First-principles data

Formula  Symmetry  System  Method  Electron work function [eV]
cubic ordered Zr₁.₅Ti₀.₅Cu  Fd3̄m, No. 227  (100) surface  r2SCAN  3.69
Pd2ZrSn  Fm-3m  (110) surface  r2SCAN  4.12
monoclinic Ag₂KTe₂  P2₁/m, No. 11  (010) surface  r2SCAN+rVV10  4.47
tetragonal CuPt₂Ti  I4/mmm, No. 139  (112) surface  r2SCAN+rVV10  4.91
SmNi2Sb2  P4/nmm  (112) surface, no spin  r2SCAN  4.16
hexagonal Ag₅Ba  P6/mmm, No. 191  (112̄0) surface  r2SCAN  3.65
orthorhombic Ga₂NiGd  Cmmm, No. 65  (100) surface  r2SCAN  4.16
trigonal Co₂BiO₆  P3̄1m, No. 162  (101̄1) surface  r2SCAN  6.42
B2 TcV  -  (211) surface  r2SCAN  4.05
orthorhombic CoZrSi  Pnma, No. 62  (101) surface  r2SCAN  3.44
monoclinic Sm₂C₂Te  C2/m, No. 12  (101̄) surface  r2SCAN  3.27
orthorhombic Sc₃CO₂  Immm, No. 71  (001) surface  r2SCAN  2.65